DFT results

Compound & Symmetry & Theory & Remark & Formation energy [eV/atom] \\
\hline
RuIr & P-3m1, trigonal & MACE-MPA-0 (machine-learned potential) & - & -0.01 \\
HfTa2CN2 & P3m1, trigonal & PET-MAD-S 1.6 (machine-learned potential) & - & -1.18 \\
MoZrN2 & P4/nmm, tetragonal & SevenNet-0 (machine-learned potential) & - & -0.94 \\
AgCuAl2 & P-6m2 & r2SCAN meta-GGA & doubtful: it includes the strain energy of another functional's geometry & -0.07 \\
GaB2P3 & I-4m2, tetragonal & DFT (PBEsol) & - & -0.24 \\
TaCoCuAl & P4mm, tetragonal & DFT (PBE) & - & -0.25 \\
LiBeAs & P4/nmm, tetragonal & DFT (PBEsol) & - & -0.49 \\
HfZrTiN3 & I4mm, tetragonal & r2SCAN meta-GGA & - & -1.90 \\